First-principles data

When a surface Ru atom (bonded to 9 Ru, and to 2 C and Hf of the adsorbate; 0.1 Å above the adsorbate-free surface's top heavy atom) beside intact adsorbed HfCp2Me2 on pristine Ru(0001) (0.99 nm⁻² coverage) is calculated with r²SCAN on r²SCAN+rVV10 geometries (remark: partly dissociated, with a bond stretched by over 18%), the ground-state QTAIM charge of Ru is 0.08 e and the final-state Bader charge of Ru, including the core-hole charge is -0.21 e.